Crystal, Space group, Case, Theory, Remark, Result
BeAl₂SnN₄, I-42m, -, r2SCAN meta-GGA, -, density 4.60 g/cc; E_hull (compound itself excluded from the hull) 60 meV/atom; cohesive energy Ec 5.19 eV per atom
Mg₂SnSiN₄, I-42m, -, "a search for hops corrected in HSE06 (with a learned potential, which alone relaxed some or all structures)", here with no correction for the supercell's size, copper interstitial migration energy along the most favorable pathway (HSE06) 1.57 eV
GeSi₇, P6₃mc, start: r²SCAN, GW (G0W0 from r²SCAN), -, calculated band gap Eg 0.9 eV
K3LiMg4Te4Cl4, P-43m, -, r²SCAN+rVV10, -, net magnetization 0.0 Bohr magnetons per atom
Ni₃Ir₂Zn₄GeSb, P3m1, -, r2SCAN meta-GGA, -, formation energy per atom -0.2 eV per atom
Cs₃K₃Ba₄Ta₂O₁₂(010) surface, F222, -, r²SCAN+rVV10, -, semilocal EA 0.25 eV; VBM depth below vacuum (semi-local functional) 3.49 eV
Cs₄ZnSe₃, P-1, v_Zn⁰, r²SCAN+rVV10, -, total magnetic moment difference (cell with one vacancy minus perfect cell) 0.00 μ_B
CsMg₄Sb₃, P4/mmm, -, QSGW, -, calculated band gap Eg 2.2 eV
TiFe₃Co₂N, P4/mmm, -, r2SCAN meta-GGA, -, K0 203 GPa
LiMgAl₃Si₉O₂₄, R3, -, r2SCAN meta-GGA, -, self-trapping energy of the electron polaron 1.16 eV; depth of the electron polaron state below the conduction band minimum 2.93 eV; energy level below the CBM of an electron self-trapped on Mg 2.93 eV
CuZn₇Ge₇TaO₂₄, P1, -, DD-r²SCANH with spin-orbit coupling, -, calculated band gap Eg 2.4 eV
Ca₃Hf₅C₅O₃(001) surface, P4/mmm, -, r2SCAN meta-GGA, -, γ_surf 0.6 J/m^2
Fe₈SnSe₁₈, C2/c, -, GGA-PBEsol, -, formation energy per atom -0.4 eV per atom
La₂(O₂)₃(11-20) surface, R-3c, -, r2SCAN meta-GGA, -, E_vac − E_VBM 5.8 eV
RbNaBa5Sc4Sn4, I4mm, -, r²SCAN+rVV10, -, formation energy per atom -0.6 eV per atom
CuBe₂GaTe₄, Pmn2₁, -, HSE06 with spin-orbit coupling, -, calculated band gap Eg 1.4 eV
Na₉Ir₈O₂₄, P-1, -, r2SCAN meta-GGA, the magnetic order is undecided, maximum local moment m_max 0.53 μ_B; magnetization 0.12 T; magnitude of the spin polarisation of the Fermi-level density of states 57 %
MgZnAlO2(BO3), P2/m, -, r2SCAN meta-GGA, -, density 4.23 g/cc; E_hull (compound itself excluded from the hull) 44 meV/atom; cohesive energy Ec 5.71 eV per atom
H₃P₇O₉, P1, -, r2SCAN meta-GGA, -, density 1.63 g/cc; cohesive energy Ec 4.40 eV per atom
CsAl₂SbTe₂, P-4m2, -, r²SCAN+rVV10, -, density 4.60 g/cc; E_hull (compound itself excluded from the hull) 41 meV/atom; cohesive energy Ec 3.38 eV per atom
Ba₁₁Sb₄Te₅, Cc, v_Te⁰, r²SCAN+rVV10, -, total magnetic moment difference (cell with one vacancy minus perfect cell) 0.00 μ_B
In₃Si₄S₃, P-3m1, Hᵢ, "the study of a defect (r²SCAN+rVV10, against HSE06's band edges)", -, ΔHf of the defect at EF = E_VBM + Eg/2 in its most favorable growth limit 1.34 eV
NiPt3Al6, P-3m1, -, r2SCAN meta-GGA, -, K0 162 GPa
Cs₂TiAs₂, Ibam, -, HSE06 hybrid DFT, -, calculated band gap Eg 0.8 eV